| Formula | Case | Functional | Remark | Result |
|---|---|---|---|---|
| GaN(0001) covered with ¾ Cl per top-layer Ga | one impact of a neutral 50 eV Ar atom, 0° incidence, line of flight 1.65 Å from a Cl atom sitting 1.8 Å above the top and 1.91 Å from another Cl atom sitting 1.8 Å above the top, T$_{slab}$ = 0 K, depths below the topmost host atom (negative above) | r2SCAN molecular dynamics | the total energy wasn't well conserved; one trajectory, not a mean | increase in potential energy at t = 29.9 fs 25.14 eV; increase in potential energy at t = 56.2 fs 23.18 eV; increase in potential energy at t = 101.9 fs 31.88 eV; increase in potential energy at t = 166.7 fs 28.51 eV; increase in potential energy at t = 206 fs 20.20 eV; increase in potential energy at t = 247.5 fs 20.12 eV |
| initially bare cubic TaN(100), then modified (added O: 2.6 per nm²) | recoil ejection of O from the surface, kick along the outward normal to the O atom, which has 1 O-Ta bond to the surface and is outermost, 0.77 nm² cell at 0 K, one trajectory after a recoil of 9.244 eV | r2SCAN molecular dynamics | - | increase in potential energy at t = 5.46 fs 3.21 eV; increase in potential energy at t = 12.84 fs 6.19 eV; increase in potential energy at t = 23.18 fs 7.52 eV; increase in potential energy at t = 34.46 fs 8.11 eV; increase in potential energy at t = 50.81 fs 8.49 eV |
| initially bare TiN(100), then modified (N replaced by 2 O: 1.4 per nm²) | recoil ejection of TiO from the surface, kick along the outward normal to the group TiO as a whole with ligands that it shared with its neighbours, which has 4 Ti-N and 4 O-Ti bonds to the surface and whose Ti lies 2.24 Å below the highest atom, 0.71 nm² cell at 0 K, one trajectory after a recoil of 12.45 eV | r2SCAN molecular dynamics | - | increase in potential energy at t = 8.82 fs 1.62 eV; increase in potential energy at t = 18.4 fs 3.63 eV; increase in potential energy at t = 29.06 fs 5.51 eV; increase in potential energy at t = 42.02 fs 7.34 eV; increase in potential energy at t = 60.04 fs 8.72 eV; increase in potential energy at t = 82.49 fs 9.66 eV |
| Cl-modified Mo(110) (7.2 Cl nm⁻² added to the bare surface) | recoil ejection of MoCl from the surface, outward-normal kick to the whole MoCl group incl. shared ligands, 10 Mo-Mo, 1 Mo-Cl and 2 Cl-Mo bonds to the surface, Mo 1.90 Å below the highest atom, 0.84 nm² cell, 0 K, single trajectory at 10.42 eV recoil | r2SCAN molecular dynamics | - | increase in potential energy at t = 14.59 fs 1.32 eV; increase in potential energy at t = 30 fs 3.19 eV; increase in potential energy at t = 44.56 fs 3.79 eV; increase in potential energy at t = 67.12 fs 5.25 eV; increase in potential energy at t = 88.94 fs 6.34 eV; increase in potential energy at t = 115.12 fs 7.37 eV |
| low-quartz SiO$_2$(0001) with 9.7 geminal silanols per square nanometre, in which 9.7 OH per square nanometre have been exchanged for Cl | one impact of a neutral 25 eV Ar atom, incidence: normal, impact parameters: 1.93 Å (Cl, 0.7 Å above origin) and 0.54 Å (O, 1.4 Å below origin), slab temperature: 0 K, depth origin: topmost host atom, positive downward | r2SCAN molecular dynamics | the total energy wasn't well conserved; one trajectory, not a mean | increase in potential energy at t = 1.2 fs -0.02 eV; increase in potential energy at t = 7.1 fs 0.03 eV; increase in potential energy at t = 13 fs 0.43 eV; increase in potential energy at t = 19 fs 1.73 eV; increase in potential energy at t = 25.1 fs 3.44 eV; increase in potential energy at t = 31.4 fs 4.99 eV |
| bare Nb(100) | recoil ejection of Nb from the surface, kick along the outward normal to the Nb atom, which has 9 Nb-Nb bonds to the surface and is outermost, 0.87 nm² cell at 0 K, one trajectory after a recoil of 7.7 eV | r2SCAN molecular dynamics | - | increase in potential energy at t = 14.4 fs 0.75 eV; increase in potential energy at t = 26.64 fs 1.79 eV; increase in potential energy at t = 43.04 fs 3.09 eV; increase in potential energy at t = 62.16 fs 4.30 eV; increase in potential energy at t = 80.99 fs 5.21 eV; increase in potential energy at t = 108.39 fs 6.09 eV |
| Br-modified Al(111) (4.8 Br nm⁻² added to the bare surface) | recoil ejection of Br from the surface, one trajectory with 3.912 eV imparted along the outward normal to the topmost atom, Br, held to the surface by 1 Br-Al bond, 0.83 nm² surface cell at 0 K | r2SCAN molecular dynamics | - | increase in potential energy at t = 194 fs 2.29 eV; increase in potential energy at t = 271.92 fs 2.34 eV |
| bare MgO(100) | one impact of a neutral 50 eV Ar atom, incident along the normal, aimed at a point 0.1 Å from the highest atom, which is O, on a line that passes 0.09 Å from O at the top and 0.10 Å from Mg 2.1 Å below the top, slab at 0 K, depths below the host's highest atom, negative above it | r2SCAN molecular dynamics | one trajectory, not a mean | increase in potential energy at t = 0.8 fs -0.03 eV; increase in potential energy at t = 5 fs 0.09 eV; increase in potential energy at t = 9.2 fs 1.26 eV; increase in potential energy at t = 13.5 fs 8.00 eV; increase in potential energy at t = 18.6 fs 17.80 eV; increase in potential energy at t = 27.3 fs 22.41 eV |
| rearranged form of fluorinated wurtzite ZnO(10-10), with F | recoil ejection of O from the surface, kick along the outward normal to the O atom, which has 4 O-Zn bonds to the surface and lies 1.75 Å below the highest atom, 1.34 nm² cell at 0 K, one trajectory after a recoil of 7.915 eV | r2SCAN molecular dynamics | - | increase in potential energy at t = 73.95 fs 6.93 eV; increase in potential energy at t = 94.95 fs 6.96 eV |
| amorphous HfO$_2$ surface with 6.7 nm⁻² OH, modified by OH→Br replacement at 3.3 nm⁻² | recoil ejection of Hf from the surface, Hf launched straight out along the surface normal, E$_{recoil}$ = 22.43 eV, 5×Hf-O + 2×Hf-Br bonds, 3.55 Å under the highest atom, A = 1.19 nm², T = 0 K, one run | r2SCAN molecular dynamics | may be off, as the trajectory didn't conserve energy well; a learned potential made the glass | increase in potential energy at t = 11.8 fs 2.48 eV; increase in potential energy at t = 22.3 fs 5.47 eV; increase in potential energy at t = 35.8 fs 8.13 eV; increase in potential energy at t = 49.3 fs 9.34 eV; increase in potential energy at t = 64.64 fs 8.92 eV; increase in potential energy at t = 80.17 fs 10.35 eV |
| (110)-oriented Si slab terminated with one H per top atom and then given 2.4 F-for-H substitutions per nm² | recoil ejection of SiF from the surface, single trajectory, recoil energy 10.07 eV, whole SiF group kicked along the outward surface normal, 3 Si–Si bonds to the surface, group's Si atom 1.31 Å below the topmost atom, 1.25 nm² cell, 0 K | r2SCAN molecular dynamics | - | increase in potential energy at t = 92.09 fs 7.33 eV; increase in potential energy at t = 119.09 fs 7.67 eV |
| β-Si$_3$N$_4$(0001) with OH and NH coverages of 6.0 and 6.0 nm⁻² | one impact of a neutral 25 eV Ar atom, perpendicular incidence, aimed 0.1 Å off the highest Si atom, path 0.96 Å from O (1.2 Å above the top) and 1.84 Å from H (1.1 Å above the top), substrate at 0 K, depths from the host's highest atom, positive downward, negative above | r2SCAN molecular dynamics | the total energy wasn't well conserved; one trajectory, not a mean | increase in potential energy at t = 1.2 fs -0.01 eV; increase in potential energy at t = 7.1 fs 0.14 eV; increase in potential energy at t = 13 fs 1.43 eV; increase in potential energy at t = 19.1 fs 5.57 eV; increase in potential energy at t = 20.3 fs 6.16 eV; increase in potential energy at t = 27.1 fs 6.08 eV |
| Cl-covered W(110) (7.1 Cl nm⁻², added to the bare surface) | one impact of a neutral 25 eV Ar atom, θ$_i$ = 0°, b = 1.48 Å from Cl at +1.9 Å and 0.57 Å from W at 0 Å relative to the top, T$_{slab}$ = 0 K, depth positive below the host's top atom and negative above | r2SCAN molecular dynamics | one trajectory, not a mean | increase in potential energy at t = 1.2 fs -0.02 eV; increase in potential energy at t = 7.1 fs 0.06 eV; increase in potential energy at t = 13 fs 0.77 eV; increase in potential energy at t = 19.2 fs 3.70 eV; increase in potential energy at t = 26 fs 7.64 eV; increase in potential energy at t = 34.1 fs 7.73 eV |